r2SCAN meta-GGA run on Mo3C2P (P-6m2, hexagonal) finished: density = 8.17 g/cm³, energy above competing phases = 107 meV/atom, cohesive energy = 6.15 eV/atom, states at Fermi level = 0.33 per eV per atom
r2SCAN meta-GGA run on Y2MgMoO6 (Pmmn, orthorhombic) finished: density = 5.00 g/cm³, energy above competing phases = 154 meV/atom, cohesive energy = 6.32 eV/atom, states at Fermi level = 0.15 per eV per atom
r2SCAN meta-GGA run on V4Si (I4/m, tetragonal) finished: density = 5.90 g/cm³, energy above competing phases = 134 meV/atom, cohesive energy = 4.95 eV/atom, states at Fermi level = 1.21 per eV per atom
r²SCAN+rVV10 run on MoTeSe (Cm, monoclinic) finished: density = 7.19 g/cm³, energy above competing phases = 12 meV/atom, cohesive energy = 4.25 eV/atom
r²SCAN+U run on Ni2FeInMo2O8 (Pmma, orthorhombic) finished: density = 6.20 g/cm³
r²SCAN+rVV10 run on AlO(OH) (Pmn21) finished: density = 3.56 g/cm³, energy above competing phases = 23 meV/atom, cohesive energy = 5.47 eV/atom [experiment: density 3.533 g/cm³ (δ)]
r2SCAN meta-GGA run on Zr2TiN4 (P4_122, tetragonal) finished: density = 5.38 g/cm³, energy above competing phases = 89 meV/atom, cohesive energy = 6.72 eV/atom
r2SCAN meta-GGA run on chromium dinitride (CrN2) (P-6m2, hexagonal) finished: density = 5.69 g/cm³, energy above competing phases = 259 meV/atom, cohesive energy = 4.67 eV/atom
r²SCAN+U run on Li2MgFeO4 (P2/c) finished: density = 3.74 g/cm³, energy above competing phases = 18 meV/atom
r2SCAN meta-GGA run on ThMn2GaGe (I4mm, tetragonal) finished: density = 8.45 g/cm³, energy above competing phases = 12 meV/atom, cohesive energy = 4.35 eV/atom, states at Fermi level = 0.49 per eV per atom
r²SCAN+rVV10 run on MnFeSnSe3 (P-1, triclinic) finished: density = 5.55 g/cm³, energy above competing phases = 82 meV/atom, cohesive energy = 3.84 eV/atom
r²SCAN+U+rVV10 run on Fe7Te2I10 (C2/m, monoclinic) finished: density = 4.83 g/cm³, energy above competing phases = 96 meV/atom
r²SCAN+rVV10 run on ScVMoO7 (Pnma, orthorhombic) finished: density = 3.13 g/cm³, energy above competing phases = 48 meV/atom, cohesive energy = 6.21 eV/atom
r²SCAN+U run on Co3AuO6 (P-1, triclinic) finished: density = 7.31 g/cm³
r2SCAN meta-GGA run on Ni7B (R-3) finished: density = 8.67 g/cm³, energy above competing phases = 136 meV/atom, cohesive energy = 4.83 eV/atom, states at Fermi level = 1.17 per eV per atom
r²SCAN+rVV10 run on Ni3TiTe5 (P2_1/m, monoclinic) finished: density = 6.92 g/cm³, energy above competing phases = 20 meV/atom, cohesive energy = 3.98 eV/atom, states at Fermi level = 0.62 per eV per atom
r2SCAN meta-GGA run on Y4O5 (P2, monoclinic) finished: density = 4.79 g/cm³, energy above competing phases = 51 meV/atom, cohesive energy = 6.94 eV/atom
r2SCAN meta-GGA run on Co2Sn2Ge (Pmma) finished: density = 7.77 g/cm³, energy above competing phases = 89 meV/atom, cohesive energy = 3.92 eV/atom, states at Fermi level = 0.35 per eV per atom
r²SCAN+U+rVV10 run on CrRuF8 (P-1, triclinic) finished: density = 4.02 g/cm³, energy above competing phases = 111 meV/atom, states at Fermi level = 0.36 per eV per atom
r2SCAN meta-GGA run on Rb2NiAs2 (Cmcm, orthorhombic) finished: density = 4.34 g/cm³, energy above competing phases = -27 meV/atom, cohesive energy = 2.89 eV/atom
r²SCAN+rVV10 run on Tl4Bi3Sb (P-43m, cubic) finished: density = 8.26 g/cm³, energy above competing phases = 218 meV/atom, cohesive energy = 2.29 eV/atom, states at Fermi level = 0.17 per eV per atom
r2SCAN meta-GGA run on SrRu4Si2 (Cmmm, orthorhombic) finished: density = 7.96 g/cm³, cohesive energy = 5.61 eV/atom, states at Fermi level = 0.347 per eV per atom
r2SCAN meta-GGA run on Mg3FeInN4 (P1) finished: density = 4.31 g/cm³, energy above competing phases = 12 meV/atom, cohesive energy = 4.05 eV/atom
r²SCAN+U run on CuVO2 (C2/m, monoclinic) finished: density = 5.36 g/cm³, energy above competing phases = 36 meV/atom